First-principles data

γ-GeSi2N4
functional: HSE06
calculated smallest direct gap: 4.70 eV

Cs2W2O7(100) surface (P2_12_12, No. 18)
functional: r2SCAN+U+rVV10
ionization energy: 4.86 eV

RuPt3 (R-3m, No. 166)
functional: LDA
elastic shear modulus: 108 GPa
Young's modulus of elasticity: 292 GPa

Na2Sr4(O2)5 (C2/m, No. 12)
functional: HSE06
calculated smallest direct gap: 3.41 eV
calculated E_gap with SO coupling: 3.30 eV